Simulation summary

Within CCSD(T)//ωB97X-D3(BJ), ion-pair production in the gas phase (e + LaBr3 → LaBr2⁺ + Br⁻ + e) (remark: not checked against measurements) is found to have a minimum energy thermochemically required for the reaction at 0 K of 7.35 eV.
e + SbH2I → H + SbHI+ + 2e (dissociative ionization, gas phase) was studied in ωB97M-V//ωB97X-D3(BJ) (remark: not checked against measurements), where its minimum energy thermochemically required for the reaction at 0 K equals 10.81 eV.
Within r2SCAN-D4//ωB97X-D3(BJ), the gas-phase dissociative electron attachment e⁻ + Ru(allyl)(CO) → Ru(CO)⁻ + allyl (remark: not checked against measurements) is found to have a minimum energy thermochemically required for the reaction at 0 K of 1.58 eV.
Within PBE0-D3(BJ)//ωB97X-D3(BJ), the gas-phase dissociative ionization e⁻ + Sn(O2CH)2 → Sn(O2CH) + O2CH⁺ (rearranged) + 2 e⁻ (remark: not checked against measurements) is found to have a minimum energy thermochemically required for the reaction at 0 K of 11.72 eV.
the gas-phase dissociative ionization e⁻ + Nb(O)H2 → NbH2⁺ (rearranged) + O + 2 e⁻ was studied in B2GP-PLYP-D3(BJ)//ωB97X-D3(BJ) (remark: not checked against measurements), where its minimum energy thermochemically required for the reaction at 0 K equals 15.02 eV.
the gas-phase dissociative ionization e⁻ + HNEt2 → CH3CH2NHCH2CH2⁺ (rearranged) + H + 2 e⁻ (parent molecule: diethylamine) was studied in r2SCAN-D4//ωB97X-D3(BJ), where its minimum energy thermochemically required for the reaction at 0 K equals 8.96 eV.
e + LaCl3(PH3) → Cl + LaCl2(PH3)+ + 2e (dissociative ionization, gas phase) was studied in CCSD(T)//ωB97X-D3(BJ) (remark: not checked against measurements), where its minimum energy thermochemically required for the reaction at 0 K equals 10.76 eV.
the gas-phase dissociative ionization e⁻ + SnF4(NCMe) → SnF3(NCMe) + F⁺ + 2 e⁻ (NCMe: acetonitrile) was studied in PBE0-D3(BJ)//ωB97X-D3(BJ) (remark: not checked against measurements), where its minimum energy thermochemically required for the reaction at 0 K equals 22.04 eV.
the gas-phase reaction e + GeCl2(CO) → GeCl(CO) + Cl⁺ + 2e was studied in CCSD(T)//ωB97X-D3(BJ) (remark: not checked against measurements), where its minimum energy thermochemically required for the reaction at 0 K equals 16.73 eV.
Within PBE0-D3(BJ)//ωB97X-D3(BJ), the gas-phase dissociative electron attachment e⁻ + Hacnac → CH3NHC(CH)CH3 + CH3CO⁻ (parent molecule: 4-methylamino-3-penten-2-one) (remark: not checked against measurements) is found to have a minimum energy thermochemically required for the reaction at 0 K of 4.37 eV.
Within PBE0-D3(BJ)//ωB97X-D3(BJ), the gas-phase dissociative ionization e⁻ + GaEt2 → GaEt + C2H5⁺ + 2 e⁻ (remark: not checked against measurements) is found to have a minimum energy thermochemically required for the reaction at 0 K of 9.44 eV.
the gas-phase dissociative ionization e⁻ + SiMe2(NEtMe) → SiMe(NEtMe) + CH3⁺ + 2 e⁻ was studied in PBE0-D3(BJ)//ωB97X-D3(BJ) (remark: not checked against measurements), where its minimum energy thermochemically required for the reaction at 0 K equals 12.16 eV.
the gas-phase dissociative ionization e⁻ + Co(allyl)(CO)2 → Co(CO)2⁺ + allyl + 2 e⁻ was studied in B2GP-PLYP-D3(BJ)//ωB97X-D3(BJ) (remark: not checked against measurements), where its minimum energy thermochemically required for the reaction at 0 K equals 10.65 eV.
Within ωB97M-V//ωB97X-D3(BJ), the gas-phase ion-pair process e⁻ + Al(SiH3)Cl → AlCl⁺ + SiH3⁻ + e⁻ (remark: not checked against measurements) is found to have a minimum energy thermochemically required for the reaction at 0 K of 8.71 eV.
Within CCSD(T)//ωB97X-D3(BJ), dissociative electron capture by In(OAc) to form In + OAc⁻ in the gas phase (remark: not checked against measurements) is found to have a minimum energy thermochemically required for the reaction at 0 K of 1.20 eV.
Within ωB97M-V//ωB97X-D3(BJ), the gas-phase ion-pair formation e⁻ + TaF3 → TaF2⁺ + F⁻ + e⁻ (remark: not checked against measurements) is found to have a minimum energy thermochemically required for the reaction at 0 K of 11.36 eV.
Within r2SCAN-D4//ωB97X-D3(BJ), the gas-phase dissociative ionization e⁻ + CoF2 → CoF⁺ + F + 2 e⁻ (remark: not checked against measurements) is found to have a minimum energy thermochemically required for the reaction at 0 K of 14.11 eV.
ion-pair production in the gas phase (e + GaH2F → GaHF⁺ + H⁻ + e) was studied in CCSD(T)//ωB97X-D3(BJ) (remark: not checked against measurements), where its minimum energy thermochemically required for the reaction at 0 K equals 10.58 eV.
the gas-phase dissociative ionization e⁻ + InFI → InF + I⁺ + 2 e⁻ was studied in PBE0-D3(BJ)//ωB97X-D3(BJ) (remark: not checked against measurements), where its minimum energy thermochemically required for the reaction at 0 K equals 11.22 eV.
the gas-phase electron-impact dissociative ionization W(CO)4(PF3) + e⁻ → PF3⁺ + W(CO)4 + 2e⁻ was studied in r2SCAN-D4//ωB97X-D3(BJ) (remark: not checked against measurements), where its minimum energy thermochemically required for the reaction at 0 K equals 12.85 eV.
the gas-phase dissociative electron attachment e⁻ + i-C3F7I → CF3CICF3 + F⁻ (parent molecule: heptafluoro-2-iodopropane) was studied in B2GP-PLYP-D3(BJ)//ωB97X-D3(BJ) (remark: not checked against measurements), where its minimum energy thermochemically required for the reaction at 0 K equals 0.96 eV.
the gas-phase DEA pathway of IrF(NH2) with IrF⁻ as the ionic fragment and NH2 as the neutral fragment was studied in B2GP-PLYP-D3(BJ)//ωB97X-D3(BJ) (remark: not checked against measurements; a ground state's spin is unsure; spin-contaminated), where its minimum energy thermochemically required for the reaction at 0 K equals 1.98 eV.
Within B2GP-PLYP-D3(BJ)//ωB97X-D3(BJ), the gas-phase dissociative ionization e⁻ + AlH(tBu) → Al(tBu) + H⁺ + 2 e⁻ (remark: not checked against measurements) is found to have a minimum energy thermochemically required for the reaction at 0 K of 15.53 eV.
the gas-phase ion-pair formation e⁻ + CH3CF=CH2 → CH2=CF⁻ + CH3⁺ + e⁻ (parent molecule: 2-fluoropropene) was studied in ωB97M-V//ωB97X-D3(BJ) (remark: not checked against measurements), where its minimum energy thermochemically required for the reaction at 0 K equals 12.75 eV.
the gas-phase dissociative ionization e⁻ + InCl(NH2)2 → In(NH2)2 + Cl⁺ + 2 e⁻ was studied in ωB97M-V//ωB97X-D3(BJ) (remark: not checked against measurements), where its minimum energy thermochemically required for the reaction at 0 K equals 17.08 eV.
dissociative electron attachment to gas-phase GeF3I yielding I⁻ and GeF3 was studied in ωB97M-V//ωB97X-D3(BJ) (remark: not checked against measurements), where its minimum energy thermochemically required for the reaction at 0 K equals -0.30 eV.
the gas-phase DEA reaction e⁻ + PbO → Pb⁻ + O was studied in ωB97M-V//ωB97X-D3(BJ) (remark: not checked against measurements), where its minimum energy thermochemically required for the reaction at 0 K equals 3.45 eV.
the gas-phase dissociative ionization e⁻ + GeCl3(dmp) → GeCl2(dmp)⁺ + Cl + 2 e⁻ (dmp: 3-dimethylaminopropyl) was studied in PBE0-D3(BJ)//ωB97X-D3(BJ) (remark: not checked against measurements), where its minimum energy thermochemically required for the reaction at 0 K equals 9.06 eV.
the gas-phase dissociative ionization e⁻ + FeF → Fe⁺ + F + 2 e⁻ was studied in CCSD(T)//ωB97X-D3(BJ) (remark: not checked against measurements; a ground state's spin is unsure), where its minimum energy thermochemically required for the reaction at 0 K equals 12.58 eV.
Within ωB97M-V//ωB97X-D3(BJ), the gas-phase reaction e + WCl3 → WCl2 + Cl⁺ + 2e (remark: not checked against measurements; a ground state's spin is unsure) is found to have a minimum energy thermochemically required for the reaction at 0 K of 17.44 eV.
Within ωB97M-V//ωB97X-D3(BJ), ion-pair production in the gas phase (e + WOBr3 → WBr3⁺ + O⁻ + e) (remark: not checked against measurements; a ground state's spin is unsure) is found to have a minimum energy thermochemically required for the reaction at 0 K of 13.53 eV.
Within B2GP-PLYP-D3(BJ)//ωB97X-D3(BJ), the gas-phase dissociative ionization e⁻ + Ir(Me-amd)(CO)2 → Ir(Me-amd)(CO) + CO⁺ + 2 e⁻ (Me-amd: N,N'-dimethylacetamidinato) (remark: not checked against measurements) is found to have a minimum energy thermochemically required for the reaction at 0 K of 17.02 eV.